Simulation summary

At the r²SCAN level, a Pd$_{2}$Te$_{3}$(11$\bar{2}$0) slab [#148] (10.6 Å thick film) shows a mean distance to the nearest neighbour of 2.671 Å, a distance between the film's outermost nuclei of 9.387 Å and a shortest distance between two atoms of 2.631 Å.

According to r2SCAN+rVV10, O$_\text{i}$[0] in NaO$_{2}$Br [#14] (32-site supercell) has a calculated widest gap near the Fermi level of 2.408 eV and a calculated gap between filled and empty levels of 2.408 eV.

According to HSE06, Zr substituting for W in 2H-WTe2 [P63/mmc] (1 in 8) has a calculated gap between filled and empty levels of 0.000 eV.

At the r²SCAN level, La2PtPd [R-3m] shows a volume of 27.2 Å³/atom.

At the r²SCAN level, Ni$_{5}$CuAl$_{4}$ [#123] shows a volume of 11.6 Å³/atom.

According to SevenNet-0 (machine-learned potential), Ti$_\text{Pt}$[0] (site 1 of 2) in HfTiPt$_{2}$Se$_{8}$ [#5] (36 atoms per supercell, pure elements as reference) (remark: doubtful: it includes the strain energy of another functional's geometry) has a formation energy of -2.28 eV.

According to HSE06, the (10-10) surface of YSc2S3 [P-3m1] (6.4 Å film) has a work function of 3.76 eV.

At the PBEsol level, Ba$_{2}$MoS$_{4}$ [#139] shows a density of states within about 0.4 eV of the Fermi level of 0.458 states/eV per atom.

At the r²SCAN level, a Ti$_{2}$Ge(1 0 1) slab [#129] (9.7 Å thick film) shows a surface energy of 2.39 J/m2.

According to PBEsol+DMFT, PdPt2NiGe2 [P3m1] has a largest lasting moment of a d shell in the paramagnet of 0.050 μB, a largest instantaneous moment of a d shell of 0.964 μB and a mass enhancement of the quasiparticles of 1.113.

According to r2SCAN+SOC, Ga substituting for As in Ba2Au2SnAs [P-6m2] (1 in 4) (remark: doubtful: it includes the strain energy of another functional's geometry) has a substitution energy of 1.22 eV.

At the PET-OMAD-S (machine-learned potential) level, a TlCdBr$_{3}$(0 0 1) slab [#62] (22.8 Å thick film) shows a surface energy of 0.10 J/m2.

According to BEEF-vdW, a neutral Ir-on-Pt antisite in IrPt3 [Pm-3m] (32-atom cell, Ir-rich) (remark: doubtful: it includes the strain energy of another functional's geometry) has a formation energy of 0.14 eV.

According to HSE06, Te$_\text{i}$[0] in K$_{2}$SnTeO$_{6}$ [#146] (30 atoms per supercell, pure elements as reference) has a formation energy of 4.16 eV.

At the LDA level, a Pd$_{8}$SbSe$_{2}$(1 0 0) slab [#12] (13.9 Å thick film) (remark: doubtful: it includes the strain energy of another functional's geometry) shows a surface energy of 0.89 J/m2.

At the vdW-DF2 level, Hg$_{2}$InSe [#12] (remark: doubtful: it includes the strain energy of another functional's geometry) shows a formation energy of -0.08 eV/atom.